First-principles data

DD-r2SCAN predicts that a v_Se center in zinc-blende ZnSe (lowest-energy structure taken separately for each charge) (remark: not checked against measurements) has a lowest principal elastic dipole moment at charge 0 (positive sign: defect expands the lattice) of -12.7 eV, a middle principal value of the elastic dipole tensor Pij at q = 0 (positive = expands the crystal) of -12.7 eV and a P1 in the 0 charge state (elastic dipole principal values ordered P1 ≥ P2 ≥ P3, positive for dilatation of the crystal) of -4.9 eV.